Calculated properties

Compound; Space group; Theory; Ground-state direct-exciton binding energy [eV]; Real part of the complex refractive index at 589 nm with excitonic effects
SiP2O7; P63/m; HSE06+BSE; 1.014; 1.634